DFT results

r2SCAN+rVV10, from the optical spectrum predicts that hexagonal Li$_{4}$Zn$_{5}$Si$_{3}$ in P-6m2 has a plasma frequency of the Drude term of 5.66 eV.